1. CaRuIrSi2 in I-4m2, (100) surface, 4.1 Å film: r²SCAN work function 4.2 eV
2. YCuO3 in Pbcm, (010)-oriented surface, 12.1 Å thick film: HSE06 surface energy 1.1 J/m2
3. CsMg2Zn2As3 in P-4m2, Sr on the Cs site, 1 of 4 replaced: HSE06 theoretical widest gap near the Fermi level 1.368 eV, theoretical gap between filled and empty levels 0.000 eV
4. Pd2ZnIn in P4/mmm: HISS density of states within about 0.4 eV of the Fermi level 0.299 states/eV per atom